{"compound": "HfN4Ti2Zr", "space_group": "R-3m, No. 166", "system": "tungsten incorporated on the hafnium sublattice (W_Hf), 1 in 4", "method": "r²SCAN", "length of lattice vector a [Å]": 3.110, "unit-cell edge length c [Å]": 30.34, "avg. dopant–NN distance (6 neighbors) [Å]": 2.229, "volume change per atom [%]": -1.019}
{"compound": "AlGa7Se4Te4", "space_group": "P3m1, No. 156", "system": "silicon incorporated on the gallium sublattice (Si_Ga) (site 5 of 7), 1 in 21", "method": "MS1", "calculated widest gap in the density of states around E_F [eV]": 0.753, "calculated energy gap between occupied and unoccupied states [eV]": 0.000}
{"compound": "Rb2CdF4", "space_group": "I4/mmm", "system": "(001) surface, 6.9 Å film", "method": "r2SCAN+rVV10", "E_vac − E_CBM [eV]": 1.2}
{"compound": "TaTi", "space_group": "P4/mmm, No. 123", "system": "neutral tantalum-site vacancy (V_Ta) (14-fold site), 32-atom cell, Ti-rich", "method": "GGA-PBEsol", "ΔE_f [eV]": 2.2}